Calculated properties

rev-vdW-DF2 gives lead(II) bromide (PbBr$_2$) (space group Pnma, No. 62) a longest Pb bond length in the first coordination shell of 3.060 Å.